We ran PBEsol+SOC on BaNiZnBr6 (P312) and found that its net spin moment is 0.2 μB per atom.

When HfPtSe3Te (P3m1) (+1.5% biaxial strain in the (0001) plane, other dimensions held) is calculated with r²SCAN+D3(BJ) (remark: without LO-TO splitting), the highest phonon wavenumber at q = 0 (without LO–TO splitting) is 212 cm⁻¹.